FePtAuNi in Pmmm
functional: SevenNet-0 (machine-learned potential)
remark: not the ground state; without LO-TO splitting
highest-frequency Γ mode without LO–TO splitting: 167 cm-1

Ca-Cd-Mn-Bi compound CaCdMn2Bi4 in Pmm2
functional: DFT (LDA)
near-Fermi-level density of states (DOS, window half-width ≈ 0.2 eV): 0.616 states/eV per atom
spin polarization P close to the Fermi level: 2.88 %
highest spin magnetic moment among all atomic sites: 3.340 Bohr magnetons

ScSbS3 in Immm, at 4 GPa
functional: DFT (LDA)
volume per atom: 19.3 Å³/atom

tin hafnium fluoride (Sn3HfF10) in Pmmm
functional: GLLB-SC
electron band mass: 0.51 m_0